Calculated properties

According to RPBE, a (100) film of Al2O3 (about 12 Å thick) has a calculated direct band gap of 4.652 eV.